DFT results

Crystal & Case & Functional & Result \\
\hline
the gas-phase ligand exchange Al(C2H5)2F + Zn(C2H5)2 → Al(C2H5)3 + Zn(C2H5)F & - & ωB97X-D3(BJ) & r(Al–C) for the bond formed in the first product 1.96 Å; first-product Mayer bond order for the newly created Al–C bond 1.03; net atomic charge of Al in the first product by Hirshfeld partitioning 0.57 e; length of the newly formed Zn–F bond in the second product 1.76 Å; MBO of the newly formed Zn–F bond in product 2 0.79; Hirshfeld charge on Zn in the second product 0.56 e \\
product complex of the gas-phase reaction Al(CH3CH(CH3)O)(CH3)2 + SiF(OSiH3)3 → Al(CH3CH(CH3)O)(CH3)F + Si(CH3)(OSiH3)3 & singlet; second reactant: a molecular model of a fluoride; surface modeled: silica & ωB97X-D3(BJ) & interatomic distance R(Al-C) for the bond cleaved during the reaction 4.16 Å; MBO of the Al–C bond that breaks in the reaction 0.00; interatomic distance R(Si-F) for the bond cleaved during the reaction 3.42 Å; MBO of the Si–F bond that breaks in the reaction 0.00; Al-F bond distance (bond that forms during the reaction) 1.68 Å; Mayer bond index of the Al-F bond that the reaction creates 1.02 \\
reactant complex of the gas-phase ligand exchange Hf(N(CH3)2)3Cp + AlCl3 → Hf(N(CH3)2)3Cl + AlCpCl2 & singlet & ωB97X-D3(BJ) & Al-C bond distance (bond that forms during the reaction) 3.67 Å; Mayer bond index of the Al-C bond that the reaction creates 0.00 \\
the product complex of the gas-phase ligand exchange Al(C2H5)2(CH3) + Al(CH3)3 → Al(C2H5)(CH3)2 + Al(C2H5)(CH3)2 & singlet & ωB97X-D3(BJ) & internuclear distance R(Al–C) for the longer bond formed on going from reactants to products 2.12 Å; bond order from Mayer analysis of the longer Al–C bond formed on going from reactants to products 0.59 \\